At the PBEsol level, Co4Hf4Si7 in I4/mmm, tetragonal (+1% strain applied along the [001] axis) shows a N(E) within ~0.4 eV of EF of 0.456 states/eV per atom, a total energy per atom referenced to zero strain of 1.437 meV/atom and a uniaxial stress (tension positive) of 3.391 GPa.

At the LDA level, TaPt3SSe7 in P3m1, trigonal shows a N(E) within ~0.4 eV of EF of 0.338 states/eV per atom.

According to PW91, TiSe in Pm-3m has a N(E) within ~0.4 eV of EF of 0.658 states/eV per atom.

At the PBE level, ZrMo5N6 in C2/m, monoclinic ((010)-plane biaxial strain: +1%) shows a N(E) within ~0.4 eV of EF of 0.405 states/eV per atom.

According to LDA, ScMn2AlAs in I4mm, tetragonal (ferromagnetic) has a N(E) within ~0.4 eV of EF of 0.737 states/eV per atom, a spin polarisation in the vicinity of the Fermi level of 14.92 % and a max. atomic spin moment ms of 1.785 μ_B.

At the PBEsol level, Li4MnF7 in F-43m (remark: doubtful) shows a N(E) within ~0.4 eV of EF of 0.221 states/eV per atom and a spin polarisation in the vicinity of the Fermi level of 100 %.

At the PBE level, WVO4 in P2/m (+1.5% uniaxial strain along [001], other dimensions held) shows a N(E) within ~0.4 eV of EF of 0.465 states/eV per atom, a max. atomic spin moment ms of 1.336 μ_B, a total energy per atom referenced to zero strain of 2.413 meV/atom and a uniaxial stress (tension positive) of 4.781 GPa.

According to PBE, PbSiCSn in P3m1, trigonal has a N(E) within ~0.4 eV of EF of 0.361 states/eV per atom.